Calculated properties

We ran r2SCAN+rVV10 on SnMg2GeN4 [Pmn2_1] and found that its shear modulus μ is 77 GPa and its elastic modulus (E) is 197 GPa. We ran r2SCAN on Hf5CaRa4O15 [R-3m] and found that its shear modulus μ is 103 GPa and its elastic modulus (E) is 258 GPa. When Cu3LaBa2O7 [Pmmm] is calculated with r2SCAN+rVV10, the shear modulus μ is 65 GPa and the elastic modulus (E) is 168 GPa. We ran r2SCAN on Zr7HfN8 [Fm-3m] and found that its shear modulus μ is 160 GPa and its elastic modulus (E) is 401 GPa. We ran r2SCAN on AlCd3Ag4 [P4/mmm] and found that its shear modulus μ is 19 GPa and its elastic modulus (E) is 52 GPa. When beta-BaB2O4 is calculated with r2SCAN, the shear modulus μ is 12 GPa and the elastic modulus (E) is 33 GPa. In experiments on BaB2O4 (R3c), the shear modulus is 11 GPa (β) and the Young's modulus is 30 GPa (β). When MgMo3S4 [P-1] is calculated with r2SCAN, the shear modulus μ is 50 GPa and the elastic modulus (E) is 127 GPa. When YCsSe4 [P4/nbm] is calculated with r2SCAN, the shear modulus μ is 21 GPa and the elastic modulus (E) is 53 GPa. We ran r2SCAN+rVV10 on Ta2Fe3Ge [P63/mmc] and found that its shear modulus μ is 110 GPa and its elastic modulus (E) is 278 GPa. We ran r2SCAN+rVV10 on Sc3SbO [Pm-3m] and found that its shear modulus μ is 12 GPa and its elastic modulus (E) is 35 GPa. We ran r2SCAN+rVV10 on TaRh7Se36Cl24 [P1] and found that its shear modulus μ is 8 GPa and its elastic modulus (E) is 21 GPa. When Sn4IrLi [I4/mcm] is calculated with r2SCAN, the shear modulus μ is 56 GPa and the elastic modulus (E) is 136 GPa.